Calculated properties

Q: What does a mean-field microkinetic model on optB88-vdW//rev-vdW-DF2 (worse than guessing on published processes) give for thermal ALD of Rh on the Rh(211) surface from cyclopentadienylrhodium dicarbonyl and O$_2$ (doses: 10 Pa for 2 s then 100 Pa for 10 s, with 5 s purges) (remark: this model missed its lab check; every site acts as a step edge in the model; the precursor already loosens a ligand as it lands; the model has no sink for the precursor's carbon, so any that stays limits growth; crowding rests on a rough rule; saturation is unsure, as dense layers rebuild the surface)?
A: The lower limit of the ALD temperature window (scanned from 50 to 400 °C) is 200 °C.

Q: What does r²SCAN+rVV10 give for initially bare β-Si3N4(10-10), after replacing 3.0 N per nm² by 3 Br each (1.32 nm² cell) (remark: a rebuilt layer, which a real surface needn't reach; from a provisional projection; this coverage is unstable against its neighbours, or a lower structure was missed)?
A: The initial-state average ICOHP of the back bonds to N left unbroken, for surface Si that gains 1 added Br neighbours is -9.72 eV and the mean ICOHP of the intact Si–N back bonds after modification, for surface Si bonded to 1 added Br is -7.73 eV.

Task: estimate the optB86b-vdW on r²SCAN geometries result for vacancy-assisted Be migration in Si2 Ta1 [P6$_2$22] (on Si's site, paired with a vacancy of Si, rich limits set by the pure elements or spontaneous vacancies, ignoring other compounds) (remark: the same calculation in r2SCAN missed its lab check; diffusion in real samples may be far faster).
Answer: Q with thermal equilibrium vacancies (Ta-rich limit) 2.22 eV and Q with thermal equilibrium vacancies (Si-rich limit) 2.90 eV

Q: What does r²SCAN give for a Cr-for-Si substitution in C1 N4 Si2 [Aea2]?
A: The μ_Cr in the PAW sphere at defect charge state q = 0 is 1.76 μB, the μ_Cr in the PAW sphere at defect charge state q = -1 is 2.55 μB and the μ_Cr in the PAW sphere at defect charge state q = -2 is 3.19 μB.

Q: What does r²SCAN+rVV10 give for vacancy-compensated Ga-doped Pca2₁ ZrO$_2$, Ga on 12.5% of cation sites and vacancies on 3.12% of O sites ((111) film at +2% biaxial strain, one quasi-random Zr28Ga4O62 cell) (remark: the polar phase is strongly distorted)?
A: The mean bond distance of Ga to its bonded neighbours is 1.947 angstrom.

Q: What does HSE06 give for a complex of a Mg-for-Hf substitution and a Sc-for-Hf substitution in m-HfO$_2$ (in its lowest form at each charge) (remark: the pair may not be bound; not checked against measurements)?
A: The change in defect formation energy at -1.5% volumetric strain under hydrostatic deformation, charge state -3, Fermi level at the VBM is 89 meV, the change in defect formation energy at +1.5% volumetric strain under hydrostatic deformation, charge state -3, Fermi level at the VBM is -47 meV, the strain-induced shift in formation energy under -2% in-plane biaxial strain on (001), q = -3, E$_F$ = E$_{VBM}$ is 280 meV, the strain-induced shift in formation energy under +2% in-plane biaxial strain on (001), q = -3, E$_F$ = E$_{VBM}$ is -214 meV, the formation energy relative to the unstrained crystal at -1% strain under [100] uniaxial stress, charge -3, Fermi energy at the valence band edge is 135 meV and the formation energy relative to the unstrained crystal at +1% strain under [100] uniaxial stress, charge -3, Fermi energy at the valence band edge is -131 meV.

Task: estimate the RPBE result for an added Co atom in Ni1 Si2 [Fm-3m] (having taken the site of one Ni, which it pushed off) (remark: not checked against measurements; a lower pair with a displaced host atom isn't counted; the real crystal may never be dilute in its defects).
Answer: formation energy relative to the most stable Co site in the extreme Ni-rich limit, where a native defect has zero formation energy 1.54 eV, formation energy relative to the most stable Co site in the extreme Si-rich limit, where a native defect has zero formation energy 2.86 eV and formation energy above that of the most favorable Co site, for chemical potentials at the middle of their allowed range 2.20 eV

Task: estimate the optB88-vdW on rev-vdW-DF2 geometries result for an ordered monolayer of the amine C8H19N (R-NH2 → RNH2*, R = octyl) on clean RuO$_2$(110) (remark: this kind of calculation missed its lab check; r2SCAN+rVV10's magnetism here may be an artefact; at one density or more, without spin, though the layer may be magnetic).
Answer: packing density with the lowest energy per molecule among 2.55, 3.4 and 5.1 2.55 molecules/nm²

Task: estimate the HISS result for a complex of a vacancy on the Si sublattice and H in an interstitial position in zinc-blende SiGe [F-43m] (an ordered alloy, net spin 2 μB at charge -1 and 1 μB at charge -2) (remark: the spin is unsure; such values missed their lab check).
Answer: vertical electron photoionization energy of the defect in charge state -2 0.39 eV, classical (Franck-Condon) emission energy for radiative hole capture at charge -2 0.96 eV and E$_{abs}$ for hole photoemission to the valence band from q = -1 (vertical) 1.31 eV

Task: estimate the transition-state theory on r²SCAN+rVV10 result for the reaction Si-CH3 + H2S → Si-SH + CH4 of one molecule with one Si-CH3 bond in non-crystalline SiC hydrogenated to 42 at.% H (cell formula Si$_{40}$C$_{44}$H$_{60}$) (at one 1.89 Å bond picked for a low product, with the attacked Si bonded to 4 C, and the leaving C to 3 H and 1 Si at angles of 104°, 109° and 122° to the bond) (remark: not checked against measurements; the glass is a bond-switching model; may be several orders of magnitude too high; the highest of 2 saddles; no tunnelling or back reaction).
Answer: log10 of the rate constant in s⁻¹ from the pre-reaction complex at 25 °C -20.6 and log₁₀ k$_{eff}$ (effective rate per bond in s⁻¹, equilibrium with 1 bar gas, 25 °C) -28.2

Task: estimate the GGA-PBEsol result for antimony substituted on an Si site at the coincidence interface of Pnma NiSi(010) with Ta-terminated TaN(0001) in the WC structure (one solute atom per 1.42 nm², matched at 5:19 surface cells, rotated by 7.4°, TaN strained by 3.5% and -3%) (remark: the same calculation in r2SCAN missed its lab check; an idealized interface, with no sites tried inside the TaN; the conductor would break within itself first).
Answer: ΔW$_{sep}$ per solute atom (Rice-Wang), solute on the NiSi fracture surface, negative for embrittlement -1.62 eV

Task: estimate the r²SCAN ΔSCF on r²SCAN+rVV10 geometries result for a surface Co atom (bonded to 9 Co, and to F of the adsorbate; 0.1 Å above the adsorbate-free surface's top heavy atom; one of 3 alike) beside reacted CF2 (split into CF (on Co) and F (on Co)) on bare Co(0001) (coverage 1.19 per nm²) (remark: its lab check passed, but had no case like this; other products may be lower; about the mean of a spin-split line).
Answer: Co 2p3/2 relative binding energy (substrate line set to zero) -0.05 eV, initial-state Co 2p3/2 chemical shift referenced to the substrate signal -0.09 eV and final-state (screening) contribution to the Co 2p3/2 binding energy shift from the substrate line 0.04 eV

Task: estimate the PBEsol on r²SCAN+rVV10 geometries result for Mg-doped 180° (100) domain wall (Mg on the Hf site) in the polar orthorhombic Pca2_1 phase of Hf$_{0.5}$Zr$_{0.5}$O$_2$ (with the tetragonal pattern reversed and the polar layers in register, cations ordered in planes that alternate along c, charge -2, defect at (0, 0, 0) of the non-polar parent's cell, one defect per 51 Å² of wall, wall moving with oxygen crossing the cation plane) (remark: not checked against measurements).
Answer: DW migration barrier, defect-free, same wall area 0.116 eV

Task: estimate the r²SCAN+rVV10 result for SiH$_3$(NiPr$_2$) on W(110) precovered with 0.5 ML O in threefold hollow sites, (2×1) cell (coverage 0.88 per nm², intact) (remark: at best metastable, as a reacted form is lower in r2SCAN+rVV10).
Answer: E$_{def}$,surf 0.11 eV, E$_{def}$(adsorbate) 0.20 eV, interaction energy of the deformed adsorbate and surface -1.45 eV and non-local van der Waals contribution to the adsorption energy -0.58 eV

Q: What does BEEF-vdW on rescaled rev-vdW-DF2 geometries give for inward diffusion of O at the Si-terminated PtSi(011) surface (axes b < a < c, 1.3 O atoms/nm², from its most stable site on the surface to that up to 2.37 Å deep) (remark: not checked against measurements; metastable, as a structure with a displaced host atom lies lower; the saddle leads to a state with a displaced host atom)?
A: The overall energy barrier without zero-point correction is 2.70 eV.

Q: What does transition-state theory on HSE06-D3(BJ)//r²SCAN+rVV10 give for the etch step SOCl2(g) → Cl (on 1 Ga) + SOCl (on 1 P) (SOCl2 breaking its S-Cl bond) on pristine GaP(110) surface (1.25 nm² cell) (remark: not checked against measurements)?
A: The log10 of the reaction rate per free site (s⁻¹) from the gas at 1 Torr and 600 °C is 4.5, the log10 of the kinetic constant in s⁻¹ for the adsorbed molecule passing over the barrier at 25 °C is 9.7, the log10 of the kinetic constant in s⁻¹ for the adsorbed molecule passing over the barrier at 250 °C is 10.9 and the log10 of the kinetic constant in s⁻¹ for the adsorbed molecule passing over the barrier at 600 °C is 11.6.

Q: What does ωB97M-V/SMD//B3LYP-D4 give for Mo–O bond cleavage in MoO$_2$(OH)-OMoO$_2$OH (a cluster model of MoO$_3$) by HF$_2$⁻ in aqueous solution (2 further explicit waters, etchant at 1 mol/L, a path on which the metal first binds the new group) (remark: this method missed its lab check; includes the metal's uptake of water; the metal may hold too few waters; forms with a further bridge, which can be much lower, were left out)?
A: The electronic energy of the entrance-channel complex relative to the separated-reactant asymptote is -92.1 kJ mol⁻¹, the electronic energy of TS1 (Mo–F bond formation) relative to the isolated reactants is -83.4 kJ mol⁻¹, the ΔE$_{elec}$(separated reactants → IM1, bond unbroken, new metal-bound group other than H2O) is -116.1 kJ mol⁻¹, the TS2 electronic energy relative to separated reactants (Mo-F bond forming, H transfer) is -88.0 kJ mol⁻¹, the electronic energy of the second intermediate (bond intact, new non-water ligand on the metal) relative to separated reactants is -123.5 kJ mol⁻¹ and the E$_{elec}$(TS3, H transfer) − ΣE_elec(isolated reactants) is -95.8 kJ mol⁻¹.

Task: estimate the GGA-PBEsol result for the band of the O-H stretch of hydrogen-bonded OH bonded to Mo (one mode per cell) at the reacting site before the step O-MoCl3(OH)* + H2O → O-MoCl2(OH)2* + HCl (earlier: MoCl5 binds at O-H and loses Cl as HCl, then H2O replaces the grafted group's Cl with OH, releasing HCl) on OH-terminated α-cristobalite SiO$_2$(101) with 4.9 single Si-OH groups per nm² (1.6 nm² cell).
Answer: d$_{avg}$ of the bonds involved in the stretching mode 1.037 angstrom

Task: estimate the HSE06 ΔSCF result for a Si atom (bonded to 1 O at 1.76 Å and 3 C at 1.81 Å; 0.0 Å from the defect's centre; 0.6 Å into the 4H-SiC from the interface) at a Si dangling bond (backed by three C) (charge +1; 0.6 Å into the 4H-SiC from the interface) in a stack of heterostructure of SiO$_2$ on 4H-SiC with (1-100) substrate orientation (remark: atoms' shifts narrowly missed their lab check; one small model of the interface; the frozen core made Si's shifts 12% too large in test molecules).
Answer: Si 2p chemical shift relative to the same atom in the absence of the defect 2.01 eV

Task: estimate the rev-vdW-DF2 on r²SCAN+rVV10 geometries result for the reaction W-O + H2S → W-SH + H-O of one molecule with one W-O bond in vitreous WO$_3$ (at one 1.93 Å bond picked as typical, with the attacked W bonded to 6 O, and the leaving O to 2 W at an angle of 109° to the bond) (remark: not checked against measurements; a learned potential made the glass; its cells are open ones, with large voids; the search is unsure in glasses with a metal).
Answer: energy of the pre-reaction complex relative to the gas-phase molecule and the bare glass -0.46 eV

Q: What does B3LYP-D4/C-PCM give for the second transition state in the aqueous cleavage of the Si-Si bond of Si(OH)3-SiH2CH3 (a cluster model of carbon-doped silicon) by HF2⁻ (3 further explicit waters, etchant at 1 mol/L, associative path; at this point: Si-Si breaks and H transfer)?
A: The silicon–silicon separation along the bond to the leaving group is 3.367 angstrom and the imaginary frequency magnitude is 108 cm-1.

Q: What does harmonic transition-state theory on optB88-vdW//rev-vdW-DF2 give for the reaction Ir(CH2CHCHCH2)(Cp)* + O* → Ir(cyclo[CCHCHCHCH])(CH2CHCHCH2)* + OH* on Ir(111) precovered with 7.4 O per nm² (1.61 nm² cell) (remark: the same calculation in rev-vdW-DF2 missed its lab check on clean surfaces' barriers; may be too fast, as any rise to the separated fragments isn't counted)?
A: The log10 of the site-normalized forward rate constant in s⁻¹ at unit coverages, 200 °C is 6.5, the log10 of the site-normalized forward rate constant in s⁻¹ at unit coverages, 300 °C is 7.7 and the log10 of the site-normalized forward rate constant in s⁻¹ at unit coverages, 400 °C is 8.6.

Q: What does r²SCAN on HSE06 geometries give for a complex of a N-for-O substitution and a S-for-O substitution in monoclinic Ga$_2$O$_3$ (charge 0, spin 1/2, on the O site with 3 Ga at a mean 1.91 Å and the O site with 3 Ga at a mean 1.87 Å, about C1 symmetry, nucleus: O with 3 Ga at 1.84 to 1.94 Å, 3.03 Å from the atom with the most spin) (remark: this charge is never the stable one)?
A: The ¹⁷O NQCC is 6.24 MHz and the integrated spin magnetization in the atom's Voronoi volume is 0.019 electrons.

Task: estimate the r²SCAN+rVV10//rev-vdW-DF2 result for CHCCHCCF$_2$* → CCCHCCF$_2$* + H* on Al/Cu-terminated θ-CuAl$_2$(101) (remark: not checked against measurements).
Answer: energy of reaction with all species adsorbed separately 0.09 eV